The (11-20) surface plane of AgCu3Ni2Sn2 (R-3m) (slab thickness = 10.7 Å) was studied in r2SCAN, where its mean nearest-neighbour distance equals 2.520 Å, its film thickness measured between the outermost atomic centers equals 9.166 Å and its smallest interatomic separation equals 2.421 Å.
Within r2SCAN, the (100) surface plane of CuAl2AsSe2 (I-4m2) (slab thickness = 5.9 Å) is found to have a mean nearest-neighbour distance of 2.393 Å, a film thickness measured between the outermost atomic centers of 4.621 Å and a smallest interatomic separation of 2.349 Å.
Within HSE06, the (110) surface of Ag2CdSiS2Se2 (Fmm2) (11.3 Å film) is found to have a mean nearest-neighbour distance of 2.300 Å, a film thickness measured between the outermost atomic centers of 12.10 Å and a smallest interatomic separation of 2.074 Å.
The (110) surface plane of Ti3Rh2Pd (P4/mmm) (slab thickness = 8.2 Å) was studied in r2SCAN, where its mean nearest-neighbour distance equals 2.594 Å, its film thickness measured between the outermost atomic centers equals 6.810 Å and its smallest interatomic separation equals 2.505 Å.
Within PBEsol, the (110) surface of Co4Ga3Al (P4/mmm) (10.0 Å film) is found to have a mean nearest-neighbour distance of 2.415 Å, a film thickness measured between the outermost atomic centers of 8.424 Å and a smallest interatomic separation of 2.356 Å.
The (100) surface plane of Ti3CN2 (P4/nmm) (slab thickness = 9.0 Å) was studied in r2SCAN, where its mean nearest-neighbour distance equals 2.049 Å, its film thickness measured between the outermost atomic centers equals 7.630 Å and its smallest interatomic separation equals 1.992 Å.
The (010) surface plane of dimanganese boride (Mn2B) (Fddd) (slab thickness = 7.1 Å) was studied in r2SCAN (remark: doubtful: the cells may be in different spin or electronic states, so their differences needn't come from the stated change), where its mean nearest-neighbour distance equals 2.060 Å, its film thickness measured between the outermost atomic centers equals 6.027 Å and its smallest interatomic separation equals 2.011 Å.
Within r2SCAN, the (100) surface plane of SrReO3 (C2/m) (slab thickness = 12.3 Å) is found to have a mean nearest-neighbour distance of 2.004 Å, a film thickness measured between the outermost atomic centers of 10.06 Å and a smallest interatomic separation of 1.821 Å.
Within r2SCAN, the (110) surface of Ti2Ru3Ni2Al3 (P4mm) (4.3 Å film) is found to have a mean nearest-neighbour distance of 2.455 Å, a film thickness measured between the outermost atomic centers of 2.205 Å and a smallest interatomic separation of 2.425 Å.
Within HSE06, the (110) surface of Ga3PAs2 (Cmc21) (11.6 Å film) is found to have a mean nearest-neighbour distance of 2.383 Å, a film thickness measured between the outermost atomic centers of 11.30 Å and a smallest interatomic separation of 2.298 Å.
The (100) surface of Pd5Ag4 (I4/mmm) (16.8 Å film) was studied in r2SCAN, where its mean nearest-neighbour distance equals 2.773 Å, its film thickness measured between the outermost atomic centers equals 15.64 Å and its smallest interatomic separation equals 2.725 Å.
The (10-10) surface plane of LaNiAl4Ge2 (R-3m) (slab thickness = 4.7 Å) was studied in r2SCAN, where its mean nearest-neighbour distance equals 2.502 Å, its film thickness measured between the outermost atomic centers equals 4.217 Å and its smallest interatomic separation equals 2.285 Å.